1. MoN (molybdenum mononitride) in Pnma, no. 62, vacancy-mediated migration of Cd, on the Mo site, paired with a V_Mo, axes b < c < a: DFT-r2SCAN (remark: a structure wasn't relaxed in its final electronic state) Bader charge of Cd (at the transition state) 1.06 e, magnetic moment of Cd (at the transition state) 0.02 μB, relaxation volume (at the transition state) 4.4 Å³, shortest Cd-N distance (at the transition state) 2.23 Å, shortest Cd-Mo distance (at the transition state) 2.77 Å
2. TiAl3 in I4/mmm, Cd migration by the vacancy mechanism, on Al's site, paired with a vacancy of Al: DFT-r2SCAN Bader charge of Cd (at the transition state) -1.00 e, magnetic moment of Cd (at the transition state) 0 μB, relaxation volume (at the transition state) 4.3 Å³, shortest Cd-Al distance (at the transition state) 2.72 Å, shortest Cd-Ti distance (at the transition state) 2.88 Å
3. Cd adatom on free-standing O-doped 1H-MoTe2 monolayer (one upper-face Te replaced by O), adatom binding site reached from the lower side: r²SCAN+rVV10 Bader charge of Cd 0.05 e, Hirshfeld moment of Cd 0.00 μB, net spin moment 0.0 μB, shortest Cd-Te distance 3.61 Å
4. InP (indium monophosphide), S(P)–Cd(In) complex, charge 0, atom: Cd with 3 P at 2.52 Å and 1 S at 2.70 Å, part of the defect: DFT-r2SCAN Bader charge of Cd (ground state) 0.65 e
5. Ti3SiC2 in P63/mmc, Cd migration by the interstitial mechanism: DFT-r2SCAN Bader charge of Cd (at the transition state) -0.67 e, magnetic moment of Cd (at the transition state) 0 μB, relaxation volume (at the transition state) 18.4 Å³, shortest Cd-Si distance (at the transition state) 2.42 Å, shortest Cd-Ti distance (at the transition state) 2.66 Å